Simulation summary

Rh5Ge2Si (space group Pbam, No. 55) by r²SCAN → NN Rh–Si separation 2.35 Å, NN Rh–Ge separation 2.41 Å
Rb2Ni(H2P2O7)2·2H2O (space group P-1, No. 2) by r2SCAN+U → density of states effective mass for electrons 10 m0, N_C (300 K) 8e+20 cm⁻³, energy of the next same-spin conduction band above the lowest conduction band 0.01 eV, spin splitting between the conduction band edges 0.62 eV, effective hole mass 12 m0, valence-band density-of-states effective mass 11 m0
ZnAu2GeTe4 (space group I-42m) by r2SCAN+rVV10 → 4p orbital population per Ge atom (occupied states) 2.4, 5s orbital population per Te atom (occupied states) 1.8, Te 5s-band center vs. E_F (occupied states) -12.03 eV, 5p orbital population per Te atom (occupied states) 4.5, Te 5p-band center vs. E_F (occupied states) -3.53 eV
Ru3MnSc2 (space group P63/mmc, No. 194) by r²SCAN → maximum integrated spin magnetization within an atomic sphere 3.18 μ_B, relative energy of the lowest-lying non-altermagnetic spin structure (lowest altermagnet taken as zero) -57 meV per magnetic atom
MnIrPtGa (space group I-4m2) by r²SCAN → mean Bader basin volume V_Bader of Mn 9.6 Å^3, mean Bader basin volume V_Bader of Ir 18.5 Å^3, mean Bader basin volume V_Bader of Pt 18.2 Å^3, mean Bader basin volume V_Bader of Ga 10.7 Å^3
Mn3NiO8 (space group R-3m, No. 166) by r2SCAN+U → 3d orbital population per Ni atom (occupied states) 8.0, normalized first moment of the occupied Ni 3d projected density of states about the VBM -3.57 eV, 3d orbital population per Mn atom (occupied states) 4.8, normalized first moment of the occupied Mn 3d projected density of states about the VBM -3.59 eV, 2p orbital population per O atom (occupied states) 4.8, normalized first moment of the occupied O 2p projected density of states about the VBM -2.65 eV
MoO3-II (space group P21/m, No. 11) by r2SCAN+rVV10 → ratio of bulk to shear moduli (K/G) 1.24, longitudinal acoustic velocity 5.11 km s⁻¹, v_t 3.19 km s⁻¹, v_m 3.51 km s⁻¹, θ_Debye 452 K, minimum lattice thermal conductivity κ_min 1.2 W m-1 K-1; vs experimental value: MoO3 (Pnma): Debye temperature 340 K (calorimetric, specific heat)
AgRu2MgY4 (space group R-3m, No. 166) by r²SCAN → wavelength at the reflectance minimum 590 nm, reflectance R(λ_dip) 46 %
BiH4Cl (space group P21/m) by r2SCAN+rVV10 → valence-band density-of-states effective mass 1.5 m0, N_v at 300 K 4.5e+19 cm⁻³, VB1–VB2 splitting 0.10 eV
CoLa2BaS5 (space group I4/mcm, No. 140) by r²SCAN → V_zz at the Ba nucleus -3.38 ×10²¹ V/m², asymmetry parameter of the electric field gradient at Ba 0.00, unsigned quadrupole coupling constant (QCC) of Ba 19.3 MHz, highest-frequency Ba NQR line 9.66 MHz, V_zz at the La nucleus -4.58 ×10²¹ V/m², asymmetry parameter of the electric field gradient at La 0.36
Np2MnCs2Se6 (space group C2/m, No. 12) by r2SCAN+rVV10 → mean Bader basin volume V_Bader of Cs 38.3 Å^3, mean Bader basin volume V_Bader of Mn 13.4 Å^3, mean Bader basin volume V_Bader of Np 20.2 Å^3, mean Bader basin volume V_Bader of Se 36.5 Å^3
Co6HfSi4 (space group P-6m2, No. 187) by r²SCAN → NN Co–Si separation 2.24 Å, NN Hf–Si separation 2.83 Å